Crystal & Space group & Case & Functional & Remark & Result & lab value \\
\hline
Hf$_{3}$VSe$_{7}$Te & P3m1, #156 & - & optB88-vdW & - & calculated E$_{gap}$ 0.0 eV & - \\
Mo5Cu2 & C2/m & - & HISS & - & calculated E$_{gap}$ 0.0 eV & - \\
Zr$_{2}$AlO & P6$_{3}$/mmc, #194 & - & r2SCAN+rVV10 & - & electronic DOS in a window of about ±0.2 eV centered on the Fermi energy 0.567 states/eV per atom & - \\
BiNS$_{2}$F$_{6}$ & Cmmm, #65 & - & LDA & doubtful: it relaxed to a cell whose proportions differ from the given one's by over 8% & orientationally averaged effective hole mass (harmonic average) 0.891 m₀ & - \\
TaV$_{3}$Co$_{4}$Ge$_{4}$ & P$\bar{1}$, #2 & - & GGA-PBEsol & - & volume per atom 13 Å³ per atom & - \\
rock-salt InSb & Fm-3m & - & r²SCAN & - & electronic DOS in a window of about ±0.2 eV centered on the Fermi energy 0.607 states/eV per atom; mean magnitude of the group velocity on the Fermi surface 9.828 10⁵ m/s & - \\
FePt & Amm2, #38 & - & GGA-PBEsol & - & calculated E$_{gap}$ 0.0 eV & FePt (P4/mmm): band gap 0 eV (metallic, no gap) \\
ZrIn$_{2}$Ga & I4/mmm, #139 & - & r²SCAN & - & electronic DOS in a window of about ±0.2 eV centered on the Fermi energy 0.285 states/eV per atom; mean magnitude of the group velocity on the Fermi surface 7.678 10⁵ m/s & - \\
Ti$_{2}$GeAs$_{3}$ & P$\bar{4}$m2, #115 & - & HSE & - & volume per atom 16 Å³ per atom & - \\
Sc$_{4}$Ag$_{2}$CuAl & R$\bar{3}$m, #166 & - & LDA & - & E$_{form}$ -0.3 eV atom⁻¹ & - \\
Mg$_{2}$TaN$_{3}$ & C2/c, #15 & - & r²SCAN & - & m$_{e}$* 0.61 m₀ & - \\
TiBrI$_{2}$ & Ama2, #40 & +1% uniaxial strain along [010] & rVV10 & doubtful: the k-mesh, or the interpolation on it, may be too coarse & electronic DOS in a window of about ±0.2 eV centered on the Fermi energy 0.960 states/eV per atom; spin polarization ratio near the Fermi energy 52.10 %; largest local spin magnetic moment μ$_{spin}$ 0.149 Bohr magnetons & - \\